r2SCAN+rVV10 gives acetic acid adsorbed on bare 4H-SiC(11-20) (undissociated, 0.93 molecules/nm²) (remark: at best metastable, as a reacted form is lower in r2SCAN+rVV10) a deformation energy of the surface of 0.88 eV, a deformation energy of the adsorbate of 3.09 eV, an interaction energy of the deformed adsorbate and surface of -6.32 eV and a nonlocal dispersion term of the adsorption energy of -0.34 eV.
r2SCAN+rVV10 gives aniline adsorbed on GaN(10-10), with one NH2 on each top Ga and one H on each top N (undissociated, 1.01 molecules/nm²) a deformation energy of the surface of 0.09 eV, a deformation energy of the adsorbate of 0.01 eV, an interaction energy of the deformed adsorbate and surface of -0.82 eV and a nonlocal dispersion term of the adsorption energy of -0.33 eV.
r2SCAN+rVV10 predicts that octafluorocyclobutane adsorbed on fluorinated rutile TiO2(110), with 5.2 terminal F and 5.2 bridging F per nm² (undissociated, 0.87 molecules/nm²) (remark: the surface is metastable, as it has a lower form) has a deformation energy of the surface of 0.01 eV, a deformation energy of the adsorbate of 0.01 eV, an interaction energy of the deformed adsorbate and surface of -0.47 eV and a nonlocal dispersion term of the adsorption energy of -0.36 eV.
r2SCAN+rVV10 predicts that AlMe2(OiPr) adsorbed on amorphous HfO2 with 6.7 F per nm² (undissociated, 0.84 molecules/nm²) (remark: one small patch, and a learned potential made the glass; the surface is metastable, as it has a lower form) has a deformation energy of the surface of 0.68 eV, a deformation energy of the adsorbate of 0.88 eV, an interaction energy of the deformed adsorbate and surface of -4.40 eV and a nonlocal dispersion term of the adsorption energy of -0.66 eV.
r2SCAN+rVV10 predicts that CO adsorption on the bare tetragonal-phase SrTiO3(001) slab, TiO2 termination (undissociated, 0.83 molecules/nm²) (remark: the gap nearly closes, so it's sensitive to the cell and method; the real surface's reconstruction is left out; a bond of the surface opens) has a deformation energy of the surface of 6.68 eV, a deformation energy of the adsorbate of 1.00 eV, an interaction energy of the deformed adsorbate and surface of -8.67 eV, a nonlocal dispersion term of the adsorption energy of -0.10 eV, a zero-point energy change on adsorption of 0.16 eV and a highest harmonic wavenumber of the adsorbate of 1639 cm-1.
r2SCAN+rVV10 gives adsorbed MoO2Cl2 on clean TiC(100) (undissociated, 0.82 molecules/nm²) a deformation energy of the surface of 1.01 eV, a deformation energy of the adsorbate of 4.42 eV, an interaction energy of the deformed adsorbate and surface of -9.05 eV, a nonlocal dispersion term of the adsorption energy of -0.60 eV, a zero-point energy change on adsorption of 0.04 eV and a highest harmonic wavenumber of the adsorbate of 836 cm-1.
r2SCAN+rVV10 gives Hf(NMe2)4 adsorbed on fluorinated hexagonal La2O3(0001), with 15.0 F per nm² (undissociated, 0.83 molecules/nm²) (remark: one of several forms of this termination; the surface is metastable, as it has a lower form) a deformation energy of the surface of 0.35 eV, a deformation energy of the adsorbate of 0.95 eV, an interaction energy of the deformed adsorbate and surface of -3.25 eV and a nonlocal dispersion term of the adsorption energy of -0.94 eV.
r2SCAN+rVV10 predicts that dicobalt hexacarbonyl tert-butylacetylene adsorbed on bare Si0.5Ge0.5(100), with buckled dimers (p(2×2)) (undissociated, 0.41 molecules/nm²) (remark: partly dissociated, with a bond stretched by over 18%; one random arrangement of the alloy) has a deformation energy of the surface of 1.16 eV, a deformation energy of the adsorbate of 4.77 eV, an interaction energy of the deformed adsorbate and surface of -8.73 eV and a nonlocal dispersion term of the adsorption energy of -0.90 eV.
r2SCAN+rVV10 predicts that HCOOH adsorbed on a free-standing hexagonal BN monolayer (undissociated, 0.74 molecules/nm²) has a deformation energy of the surface of 0.02 eV, a deformation energy of the adsorbate of 0.01 eV, an interaction energy of the deformed adsorbate and surface of -0.31 eV, a nonlocal dispersion term of the adsorption energy of -0.12 eV, a zero-point energy change on adsorption of 0.02 eV and a highest harmonic wavenumber of the adsorbate of 3479 cm-1.
r2SCAN+rVV10 predicts that WCl5 on clean C54-TiSi2(001) (undissociated, 0.64 molecules/nm²) (remark: the thin slab distorts; the surface is metastable, as it has a lower form; at best metastable, as a reacted form is lower in r2SCAN+rVV10) has a deformation energy of the surface of 0.53 eV, a deformation energy of the adsorbate of 3.56 eV, an interaction energy of the deformed adsorbate and surface of -10.85 eV, a nonlocal dispersion term of the adsorption energy of -0.71 eV, a zero-point energy change on adsorption of 0.02 eV and a highest harmonic wavenumber of the adsorbate of 360 cm-1.
r2SCAN+rVV10 predicts that GaMe3 adsorbed on bare WC(0001), ending in W (undissociated, 1.14 molecules/nm²) (remark: at best metastable, as a reacted form is lower in r2SCAN+rVV10) has a deformation energy of the surface of 0.20 eV, a deformation energy of the adsorbate of 0.66 eV, an interaction energy of the deformed adsorbate and surface of -3.03 eV and a nonlocal dispersion term of the adsorption energy of -0.64 eV.
r2SCAN+rVV10 predicts that RuO4 on a Si(100)-(2×1) slab whose dimers each hold one NH2 and one H, with all NH2 on the same side of the row (undissociated, 0.85 molecules/nm²) (remark: the gap nearly closes, so it's sensitive to the cell and method; at best metastable, as a reacted form is lower in r2SCAN+rVV10; a bond of the surface opens) has a deformation energy of the surface of 2.18 eV, a deformation energy of the adsorbate of 3.11 eV, an interaction energy of the deformed adsorbate and surface of -8.21 eV, a nonlocal dispersion term of the adsorption energy of -0.27 eV, a zero-point energy change on adsorption of 0.02 eV and a highest harmonic wavenumber of the adsorbate of 969 cm-1.
r2SCAN+rVV10 predicts that ClF3 adsorbed on fluorinated bixbyite Y2O3(111) with 3.1 bridging F per nm² (undissociated, 0.52 molecules/nm²) (remark: at best metastable, as a reacted form is lower in r2SCAN+rVV10) has a deformation energy of the surface of 0.66 eV, a deformation energy of the adsorbate of 0.80 eV, an interaction energy of the deformed adsorbate and surface of -3.67 eV, a nonlocal dispersion term of the adsorption energy of -0.24 eV, a zero-point energy change on adsorption of 0.01 eV and a highest harmonic wavenumber of the adsorbate of 567 cm-1.
r2SCAN+rVV10 gives RuO4 on the (0001) surface of θ-TaN with a full NH layer in the positions of the next N (undissociated, 1.12 molecules/nm²) (remark: an idealized termination; a bond of the surface opens) a deformation energy of the surface of 4.14 eV, a deformation energy of the adsorbate of 4.06 eV, an interaction energy of the deformed adsorbate and surface of -11.45 eV, a nonlocal dispersion term of the adsorption energy of -0.10 eV, a zero-point energy change on adsorption of -0.01 eV and a highest harmonic wavenumber of the adsorbate of 959 cm-1.
r2SCAN+rVV10 gives AlEt3 adsorbed on α-cristobalite SiO2(101) with 4.9 F per nm² (undissociated, 0.61 molecules/nm²) a deformation energy of the surface of 0.04 eV, a deformation energy of the adsorbate of 0.07 eV, an interaction energy of the deformed adsorbate and surface of -0.80 eV and a nonlocal dispersion term of the adsorption energy of -0.38 eV.
r2SCAN+rVV10 gives WF6 adsorbed on the clean Re(0001) surface (undissociated, 0.95 molecules/nm²) (remark: partly dissociated, with a bond stretched by over 18%; at best metastable, as a reacted form is lower in r2SCAN+rVV10) a deformation energy of the surface of 0.37 eV, a deformation energy of the adsorbate of 4.88 eV, an interaction energy of the deformed adsorbate and surface of -6.51 eV and a nonlocal dispersion term of the adsorption energy of -0.64 eV.